{"formula": "SnSF2", "sg": "P4/mmm, No. 123", "xc": "AM05", "density of states N(E) averaged over approximately E_F ± 0.2 eV [states/eV per atom]": 1.072, "⟨v_F⟩ [10⁵ m/s]": 1.615, "Voigt–Reuss–Hill shear modulus [GPa]": 27.32, "VRH Young's modulus [GPa]": 69.24, "C11 [GPa]": 157.7, "C12 [GPa]": 1.96}
{"formula": "Ni2Ge", "sg": "P63/mmc, No. 194", "xc": "PBEsol", "density of states N(E) averaged over approximately E_F ± 0.2 eV [states/eV per atom]": 0.603}
{"formula": "Ni2SeTe", "sg": "P-3m1", "xc": "PW91", "mean atomic volume [Å³ per atom]": 17.1}
{"formula": "CrNbN2", "sg": "P-6m2, No. 187", "xc": "PBEsol", "remark": "not the ground state", "mean atomic volume [Å³ per atom]": 9.3}
{"formula": "MnCdZn2O4", "sg": "P3m1", "xc": "PBE", "formation enthalpy [eV/atom]": -1.27}
{"formula": "CrTaO4", "sg": "Cmmm, No. 65", "case": "-2% isotropic strain within the (001) plane", "xc": "MACE-MPA-0 (machine-learned potential)", "lowest optical phonon frequency at Γ (imaginary shown as negative) [cm⁻¹]": 56.93}
{"formula": "NaLaZr2O6", "sg": "Imm2, No. 44", "xc": "PBE0@PBE", "calculated bandgap energy [eV]": 6.43}
{"formula": "Mn2CoNiGe2", "sg": "P-6m2", "case": "-0.5% biaxial strain in the (0001) plane", "xc": "rev-vdW-DF2", "mean atomic volume [Å³ per atom]": 12.1}